Simulation summary

B3LYP-D4/C-PCM predicts that the first transition state in the aqueous oxidation of the Si-H bond of Si(OH)3-H by H2O2 with HF (3 further explicit waters, etchant at 1 mol/L, its parts already together, multistep oxidation; at this point: Si-O forms and H transfer) has a Si-H distance (bond to the leaving group) of 1.473 Å, a magnitude of the imaginary frequency of 532 cm-1, a Si-O distance (forming bond) of 1.959 Å and an angle between the forming bond and the bond to the leaving group of 86 degrees.
ωB97X-D3(BJ) predicts that the transition state of the gas-phase protolysis MoI4 + (CH3)2NNH2 → Mo(CH3N(CH3)NH)I3 + HI (triplet path) has a H-I distance (forming bond) of 2.11 Å and a H-I Mayer bond order (forming bond) of 0.51.
HSE06 predicts that interstitial Ta in 4H-SiC (space group P63mc) (4H polytype, charge +2, spin 1/2, about Cs symmetry, nucleus: C with 3 Si at 1.84 to 1.93 Å and 1 Ta at 2.03 Å, 2.03 Å from the atom with the most spin) has an isotropic ¹³C hyperfine coupling a of -6.54 MHz, an axial ¹³C hyperfine coupling b (A∥ = a + 2b) of 9.39 MHz, a net spin on the atom (in its Voronoi cell) of 0.085 electrons and a net p spin on the atom (in its PAW sphere) of 0.032 electrons.
r2SCAN molecular dynamics predicts that the S primary knock-on atom (PKA) in molybdenum disulfide (2H, 3-fold Mo-coordinated PKA, 150 atoms, T = 0 K, r2SCAN+rVV10 lattice constants, PKA direction [-0.11 -0.89 1 -0.55] at 104° to a bond, impact parameter 1.1 Å on the S atom 4.7 Å ahead, one run, E_PKA = 14.3 eV) has a time of the highest potential energy of 50.3 fs, a distance of the struck atom from its site (at the highest potential energy) of 3.28 Å, a closest Mo-Mo approach in the cell of 2.92 Å, a closest Mo-S approach in the cell of 2.00 Å and a closest S-S approach in the cell of 1.74 Å.
ωB97X-D3(BJ) gives the Al(C2H5)3 + H → Al(C2H4)(C2H5)2 + H2 abstraction transition state in the gas phase (along the doublet reaction coordinate) a magnitude of the imaginary frequency of 651 cm-1, a Al-H distance (additional bond between the two reactants) of 1.82 Å, a Al-H Mayer bond order (additional bond between the two reactants) of 0.46, a total Hirshfeld charge on the first reactant's atoms of 0.05 e and a net spin population on the first reactant's atoms of 0.80.
optB88-vdW//rev-vdW-DF2 gives the reaction 2 AlH3(N(CH3)3)(g) + WO2Cl2(g) → W(s) + 2 AlCl(g) + 4/3 N(CH3)3(g) + 2 CO(g) + 6 H2(g) + 1/3 N2(g) (remark: this method missed its lab check, putting depositions too far uphill) an electronic reaction energy of 6.04 eV, a reaction free energy with each gas at 1 bar (200 °C) of -0.36 eV, a reaction free energy with each gas at 1 bar (300 °C) of -1.51 eV and a reaction free energy with each gas at 1 bar (400 °C) of -2.66 eV.
r2SCAN-D4/SMD//B3LYP-D4 gives the aqueous cleavage of the Ge-Ge bond of GeH(OH)2-GeH3 (a cluster model of germanium) by acid hydrolysis with H3O⁺ (3 further explicit waters, etchant at 1 mol/L, direct path with no adduct) (remark: this method missed its lab check; in ωB97M-V/SMD it lies below a neighboring minimum, so is no barrier from that side; probably too high, as the hydronium must stay beside the bond) a Gibbs energy of the second transition state relative to the separated reactants (2 H transfers, 25 °C) of 157.9 kJ/mol.
r²SCAN gives Be on Mg's site in MgZn7Se8 (space group F-43m) (an ordered alloy) a distance from the Be atom to its nearest neighbour, Se (charge 0) of 2.28 Å and a displacement of the Be atom from the lattice site (charge 0) of 0.00 Å.
PBEsol on HSE06 geometries predicts that a pair made of an yttrium substitutional on zirconium and an yttrium substitutional on zirconium in ordered Hf0.5Zr0.5O2 (space group Pc) (polar orthorhombic phase, Hf and Zr in alternate (001) planes, charge -1, spin 1/2, about C1 symmetry, nucleus: Y with 7 O at 2.16 to 2.35 Å, part of the defect, 4.43 Å from the atom with the most spin) (remark: this charge is never the stable one) has a net spin on the atom (in its Voronoi cell) of 0.001 electrons.
r²SCAN gives the Ia-3 phase of In2O3 in which phosphorus substitutes for 6.25% of the indium atoms (1.9×10²¹ dopants per cm³) (periodic neutral doping, 6 O neighbour shell, cell fixed at the r2SCAN lattice of the undoped host, site symmetry 2) (remark: not checked against measurements; the host is distorted throughout the cell) a mean nearest-neighbor distance of P of 1.998 Å, a shortest nearest-neighbor distance of P of 1.552 Å, a longest nearest-neighbor distance of P of 2.856 Å, a displacement of P from the lattice site of 0.49 Å, a mean nearest-neighbor distance of the replaced atom in the undoped host of 2.189 Å and a mean linear lattice strain if the cell were freed of 0.360 %.
r2SCAN on r2SCAN+rVV10 geometries predicts that a 8-cation-layer (0001) free-standing slab of La2O3 in the hexagonal P-3m1 phase (bare slab, Miller indices for a 3.9 × 3.9 × 6.1 Å cell) (remark: not checked against measurements) has a surface energy (mean of both faces) of 0.79 J/m², an energy relative to the bulk hexagonal (P-3m1) phase of 164.6 meV per cation and a magnitude of the difference between its faces' vacuum levels of 0.00 eV.
PBE0-D3(BJ)//ωB97X-D3(BJ) gives the gas-phase dissociative electron attachment e⁻ + Se(NH2)(NEt2) → Se(NEt2)⁻ + NH2 (remark: not checked against measurements) a thermochemical threshold energy at 0 K of 0.74 eV.
rev-vdW-DF2 gives SiH3CH3(ads) → SiH2CH3(ads) + H(ads) over O-precovered (13.4 per nm²) Ru/Si-terminated RuSi(110) of the CsCl type (A = 0.97 nm²) (remark: this method missed its lab check on clean surfaces' barriers; the layer has a lower arrangement that the search missed; the surface itself rearranges; counts from the reactant's rearranged layer; the top may be too high, as its layer is in a higher form than the reactant's; may include a further rebuilding of the surface; the barrier may be too low, as DFT didn't follow the whole path) an energy of the transition state relative to the gas-phase reactant of 1.11 eV.
r2SCAN with half a core hole gives an O atom (neighbours Ga at 1.84 Å (which has 4 O), Ga at 1.85 Å (4 O), Ga at 2.15 Å (5 O)) in amorphous GaZnO_x (Ga/Zn = 5/1) (defect-free, melt-quenched sample 1, broadened by 1 eV, energy scale aligned to the experimental peak of ZnO) (remark: not checked against measurements; a learned potential made the glass) a peak cross-section of the O K-edge absorption (1st of 4 peaks) of 1.09 Mb, a peak cross-section of the O K-edge absorption (2nd of 4 peaks) of 1.14 Mb, a peak cross-section of the O K-edge absorption (3rd of 4 peaks) of 0.95 Mb and a peak cross-section of the O K-edge absorption (4th of 4 peaks) of 0.54 Mb.
optB88-vdW//rev-vdW-DF2 gives atomic Cl adsorbed on Si-terminated CoSi2(111) precovered with 9.0 Cl per nm² (1.12 nm² cell) (remark: the same calculation in rev-vdW-DF2 missed its lab check on clean surfaces; the surface itself rearranges; the layer rearranges into a higher form than its reference, and a lower one may exist; may include a further rebuilding of the surface) an adsorption energy (negative if bound) of -2.62 eV and a change in adsorption energy from the clean surface (positive if weaker) of 0.54 eV.
r²SCAN gives an O atom (neighbours Ga at 1.82 Å (which has 4 O), Zn at 1.98 Å (4 O), Zn at 1.99 Å (4 O); 2.93 Å from the defect) at an O vacancy with one H 3.8 Å away (charge -1; as H on metal; the missing O was bonded to 1 In, 1 Ga and 2 Zn; the metals nearest to the vacant site are Zn at 1.6 Å, In at 1.6 Å, Zn at 2.1 Å, Zn at 2.4 Å and Ga at 2.9 Å) in amorphous In-Ga-Zn oxide (In:Ga:Zn = 1:1:4) (remark: such values missed their lab check; a learned potential made the glass; it may ionize in a larger cell; metals trap two of the electrons, and in HSE06 such forms are almost never as stable as charge +1; the sign means little, as η is near 1) a quadrupole coupling C_Q of ¹⁷O of -3.50 MHz and a field-gradient asymmetry η of 0.96.